Calculated properties

Ga3V3N8 [Pm], C substituting for N (site 3 of 8), 1 in 16 / PBEsol / substitution energy 3.43 eV
LiSb [P4/mmm], Au_Li, site fraction 1/16 / SCAN (remark: doubtful) / substitution energy 1.53 eV
Mo₂S₃Te [P6̄m2], As_Te, site fraction 1/6 / PET-MAD-S 1.6+D3(BJ) (machine-learned potential) / substitution energy -0.22 eV
SbNbS₄ [P6̄m2], Br_S (next to 3 Sb), site fraction 1/16 / PBE+D3(BJ) / substitution energy -0.78 eV
CuSi₂P₃ [P3m1], Ge_P (next to 4 Si), site fraction 1/12 / MACE-MPA-0 (machine-learned potential) / substitution energy -0.28 eV
In₅GaN₆ [P31m], Zn_In (site 2 of 2), site fraction 1/15 / WC (remark: doubtful: it includes the strain energy of another functional's geometry) / substitution energy 1.26 eV
MgCdZn2O4 [Pm], Ga substituting for Cd (site 1 of 2), 1 in 4 / PBE (remark: doubtful: it includes the strain energy of another functional's geometry) / substitution energy -1.54 eV
NbSnS2Se2 [P3m1], Sb substituting for S (next to 3 Nb), 1 in 8 / PET-MAD-S 1.6 (machine-learned potential) (remark: doubtful: it includes the strain energy of another functional's geometry) / substitution energy 1.98 eV
ZrN [P63/mmc], Nb substituting for Zr, 1 in 18 / r2SCAN / substitution energy 1.36 eV
CuInO₂ [C2/m], Zn_Cu, doped at 1 in 9, biaxially strained by +0.75% in the (112̄0) plane / PBE (remark: doubtful: it includes the strain energy of another functional's geometry) / substitution energy -0.45 eV
ScBi₂AlO₆ [R3̄], Sn_Bi, site fraction 1/8 / PBEsol / substitution energy 0.55 eV
NbW2CN2 [P-6m2], Bi substituting for W, under -2.4% of biaxial strain in the (0001) plane (on the ordered crystal's own axes), 1 in 8 / PET-MAD-S 1.6 (machine-learned potential) / substitution energy 6.97 eV
Laves phase KBi₂, Sb_Bi, site fraction 1/16 / PBE / substitution energy 0.05 eV
Mg3S2Se [P-3m1], As substituting for Se, 1 in 4 / MACE-MPA-0+D3(BJ) (machine-learned potential) / substitution energy 2.07 eV
Zn₂InAl₃O₈ [P1], F_O (site 1 of 8), site fraction 1/16 / PBEsol / substitution energy 0.79 eV
HfZrTiN3 [P3m1], W substituting for Zr, 1 in 4 / PBEsol / substitution energy 3.60 eV